Simulation summary

Ba3Bi4O12 (space group Im-3m)
functional: DFT (r2SCAN)
electric field gradient V_zz at Ba: 6.72 ×10²¹ V/m²
η_Q(Ba): 0.01
absolute value of eQV_zz/h at the barium nucleus: 38.3 MHz
highest ν_NQR(Ba): 19.2 MHz
electric field gradient V_zz at Bi: 10.2 ×10²¹ V/m²
η_Q(Bi): 0.00

SrRhPtSi2 (space group I-4m2)
functional: DFT (r2SCAN)
electric field gradient V_zz at Sr: -2.75 ×10²¹ V/m²
η_Q(Sr): 0.00
absolute value of eQV_zz/h at the strontium nucleus: 20.3 MHz
highest ν_NQR(Sr): 3.38 MHz
electric field gradient V_zz at Rh: -3.85 ×10²¹ V/m²
η_Q(Rh): 0.00

TiPt6In (space group P4/mmm)
functional: DFT (r2SCAN)
electric field gradient V_zz at Ti: -0.14 ×10²¹ V/m²
η_Q(Ti): 0.00
absolute value of eQV_zz/h at the titanium nucleus: 0.860 MHz
highest ν_NQR(Ti): 0.184 MHz
electric field gradient V_zz at In: 2.80 ×10²¹ V/m²
η_Q(In): 0.00

Ti4CAs2N (space group P-3m1)
functional: DFT (r2SCAN)
electric field gradient V_zz at C: 0.20 ×10²¹ V/m²
η_Q(C): 0.00
electric field gradient V_zz at As: -9.03 ×10²¹ V/m²
η_Q(As): 0.00
absolute value of eQV_zz/h at the arsenic nucleus: 67.9 MHz
highest ν_NQR(As): 34.0 MHz

SrZn2GaSn (space group I4mm)
functional: DFT (r2SCAN)
electric field gradient V_zz at Sn: 2.12 ×10²¹ V/m²
η_Q(Sn): 0.00

Sr3Sc2TeO9 (space group P-3m1)
functional: DFT (r2SCAN)
electric field gradient V_zz at Sc: 0.089 ×10²¹ V/m²
η_Q(Sc): 0.00
absolute value of eQV_zz/h at the scandium nucleus: 0.474 MHz
highest ν_NQR(Sc): 0.102 MHz
electric field gradient V_zz at Te: 0.184 ×10²¹ V/m²
η_Q(Te): 0.00

SmCu3Fe4O12 (space group Im-3)
functional: r2SCAN+U
electric field gradient V_zz at Sm: 0.00 ×10²¹ V/m²
electric field gradient V_zz at Cu: -13.2 ×10²¹ V/m²
η_Q(Cu): 0.28
absolute value of eQV_zz/h at the copper nucleus: 70.4 MHz
highest ν_NQR(Cu): 35.6 MHz
electric field gradient V_zz at Fe: -0.70 ×10²¹ V/m²

YSc (space group C2/m)
functional: DFT (r2SCAN)
electric field gradient V_zz at Y: -2.36 ×10²¹ V/m²
η_Q(Y): 0.24
electric field gradient V_zz at Sc: 1.20 ×10²¹ V/m²
η_Q(Sc): 0.98
absolute value of eQV_zz/h at the scandium nucleus: 6.40 MHz
highest ν_NQR(Sc): 1.23 MHz

Ag3Ni2F7 (space group I4/mmm)
functional: r2SCAN+U
electric field gradient V_zz at Ni: -0.59 ×10²¹ V/m²
η_Q(Ni): 0.00
absolute value of eQV_zz/h at the nickel nucleus: 2.32 MHz
highest ν_NQR(Ni): 1.16 MHz

Cs2Hg5 (space group C2/m)
functional: DFT (r2SCAN)
electric field gradient V_zz at Cs: 3.47 ×10²¹ V/m²
η_Q(Cs): 0.75
absolute value of eQV_zz/h at the cesium nucleus: 0.288 MHz
highest ν_NQR(Cs): 0.058 MHz

Na2MgSiO4 (space group Pna21)
functional: DFT (r2SCAN)
electric field gradient V_zz at Mg: -0.40 ×10²¹ V/m²
η_Q(Mg): 0.72
absolute value of eQV_zz/h at the magnesium nucleus: 1.91 MHz
highest ν_NQR(Mg): 0.528 MHz
electric field gradient V_zz at Si: 0.28 ×10²¹ V/m²
η_Q(Si): 0.83

Co4Ni7Rh (space group P-1)
functional: DFT (r2SCAN)
electric field gradient V_zz at Rh: -1.12 ×10²¹ V/m²
η_Q(Rh): 0.41

double perovskite Cs2AgInF6 (space group Fm-3m)
functional: DFT (r2SCAN)
electric field gradient V_zz at Cs: 0.00 ×10²¹ V/m²
electric field gradient V_zz at Ag: 0.00 ×10²¹ V/m²
electric field gradient V_zz at In: 0.00 ×10²¹ V/m²
electric field gradient V_zz at F: 9.22 ×10²¹ V/m²
η_Q(F): 0.00

Y2Pt9Sb (space group P4/mmm)
functional: DFT (r2SCAN)
electric field gradient V_zz at Y: 0.64 ×10²¹ V/m²
η_Q(Y): 0.00
electric field gradient V_zz at Sb: 0.47 ×10²¹ V/m²
η_Q(Sb): 0.00
absolute value of eQV_zz/h at the antimony nucleus: 6.19 MHz
highest ν_NQR(Sb): 1.86 MHz

Mn3ZnGa2 (space group P4/mmm)
functional: DFT (r2SCAN)
electric field gradient V_zz at Zn: -2.56 ×10²¹ V/m²
η_Q(Zn): 0.00
absolute value of eQV_zz/h at the zinc nucleus: 7.57 MHz
highest ν_NQR(Zn): 2.27 MHz
electric field gradient V_zz at Ga: -2.93 ×10²¹ V/m²
η_Q(Ga): 0.00

MgZr5Ni6 (space group Immm)
functional: DFT (r2SCAN)
electric field gradient V_zz at Mg: 0.68 ×10²¹ V/m²
η_Q(Mg): 0.60
absolute value of eQV_zz/h at the magnesium nucleus: 3.25 MHz
highest ν_NQR(Mg): 0.918 MHz

MgPtZn4 (space group P6/mmm)
functional: DFT (r2SCAN)
electric field gradient V_zz at Mg: -2.00 ×10²¹ V/m²
η_Q(Mg): 0.03
absolute value of eQV_zz/h at the magnesium nucleus: 9.60 MHz
highest ν_NQR(Mg): 2.88 MHz
electric field gradient V_zz at Zn: 2.80 ×10²¹ V/m²
η_Q(Zn): 0.07

K2CuP4O12 (space group Cc)
functional: r2SCAN+U
electric field gradient V_zz at Cu: -20.7 ×10²¹ V/m²
η_Q(Cu): 0.18
absolute value of eQV_zz/h at the copper nucleus: 110 MHz
highest ν_NQR(Cu): 55.4 MHz

RbTlCuI3 (space group Cmcm)
functional: r2SCAN+rVV10
electric field gradient V_zz at Cu: -2.62 ×10²¹ V/m²
η_Q(Cu): 0.07
absolute value of eQV_zz/h at the copper nucleus: 13.9 MHz
highest ν_NQR(Cu): 6.97 MHz

LiSrLaS3 (space group Pnma)
functional: DFT (r2SCAN)
electric field gradient V_zz at Li: 0.071 ×10²¹ V/m²
η_Q(Li): 0.51
absolute value of eQV_zz/h at the lithium nucleus: 0.068 MHz
highest ν_NQR(Li): 0.036 MHz
electric field gradient V_zz at Sr: -1.48 ×10²¹ V/m²
η_Q(Sr): 0.24

Ca2Pt2InSn3 (space group Cm)
functional: DFT (r2SCAN)
electric field gradient V_zz at In: 9.41 ×10²¹ V/m²
η_Q(In): 0.12
absolute value of eQV_zz/h at the indium nucleus: 176 MHz
highest ν_NQR(In): 29.2 MHz

PrAgAl2 (space group R-3m)
functional: DFT (r2SCAN)
electric field gradient V_zz at Al: 1.16 ×10²¹ V/m²
η_Q(Al): 0.02
absolute value of eQV_zz/h at the aluminum nucleus: 4.11 MHz
highest ν_NQR(Al): 1.23 MHz

CaLa2H8 (space group Immm)
functional: DFT (r2SCAN)
electric field gradient V_zz at Ca: 1.60 ×10²¹ V/m²
η_Q(Ca): 0.07
absolute value of eQV_zz/h at the calcium nucleus: 1.58 MHz
highest ν_NQR(Ca): 0.339 MHz
electric field gradient V_zz at La: -5.38 ×10²¹ V/m²
η_Q(La): 0.43

P2N6H10S (space group P21/c)
functional: r2SCAN+rVV10
electric field gradient V_zz at S: 16.9 ×10²¹ V/m²
η_Q(S): 0.22
absolute value of eQV_zz/h at the sulfur nucleus: 28.4 MHz
highest ν_NQR(S): 14.3 MHz